Simulation summary

GGA-PBEsol run on Ag3F7Si in Cm, +1.5% biaxial strain in the (100) plane finished: lowest q = 0 optical phonon frequency ν_opt (minus sign if imaginary) = 27.91 1/cm
HSE run on Cu3LiTe4Ti in P-43m finished: lowest q = 0 optical phonon frequency ν_opt (minus sign if imaginary) = 55.64 1/cm
HSE run on chalcopyrite AlCuSe2, +0.75% uniaxial strain along [110] finished: lowest q = 0 optical phonon frequency ν_opt (minus sign if imaginary) = 62.74 1/cm
r²SCAN run on B4 MgSe, +1.5% biaxial strain in the (11-20) plane finished: lowest q = 0 optical phonon frequency ν_opt (minus sign if imaginary) = 59.78 1/cm, average ε∞ = 4.235, mean long-wavelength refractive index = 2.058; vs experimental value: unstrained MgSe (rock salt, Fm-3m): refractive index 2.44 (at 589 nm); unstrained MgSe (rock-salt, Fm-3m): electronic permittivity 5.95